{"formula": "rhombohedral In5PAsSb3", "sg": "R3m, no. 160", "case": "(11-20) facet, 6.7 Å thick", "xc": "GGA-PBEsol", "average nearest-neighbor distance ⟨dNN⟩ [Å]": 2.682, "distance between the top and bottom atomic planes of the slab [Å]": 5.228, "minimum interatomic distance [Å]": 2.516}
{"formula": "R-Nb2O5", "sg": "C2/m", "case": "(100) surface, 19.3 Å film", "xc": "GGA-PBEsol", "ionisation energy [eV]": 5.79, "expt.": "Nb2O5 (phase not stated): ionisation energy 7.79 eV"}
{"formula": "L12 AlFe3", "xc": "GGA-PBE", "mean density of states in a window of roughly ±0.4 eV centred on EF [states/eV per atom]": 0.703, "spin polarisation near the Fermi level [%]": -26.55, "maximum local spin moment [μB]": 2.288, "expt.": "AlFe3 (D03, Fm-3m): ordered moment 1.46 μB (for Fe, Fe1 site)"}
{"formula": "tetragonal PNbS4", "sg": "I-4, no. 82", "case": "W_Nb center, 1/8 substitution", "xc": "GGA-PBE", "remark": "doubtful: it includes the strain energy of another functional's geometry", "energy of substitution [eV]": 1.64}